Computed values

| formula | system | functional | remark | result |
|---|---|---|---|---|
| reaction Rh(C2H4)2(acac)* → Rh(CH3C(O)CHC(CH2)O)(C2H4)2* + H* on Rh(211) precovered with 11.2 H per nm² | 1.78 nm² cell, acac: acetylacetonate | r2SCAN+rVV10//rev-vdW-DF2 | the same calculation in rev-vdW-DF2 missed its lab check on clean surfaces' barriers; the slab's lower magnetic state isn't used | forward activation barrier from the adsorbed reactant 0.30 eV |
| HCOOH* dissociation to CHOH* + O* on N(CH₃)₂/Mo(321) with 3.6 N(CH₃)₂ species/nm² | 1.11 nm² surface supercell | RPBE//rev-vdW-DF2 | - | forward activation barrier from the adsorbed reactant 0.40 eV; E_TS(covered) − E_TS(clean), both relative to the gas phase 0.46 eV |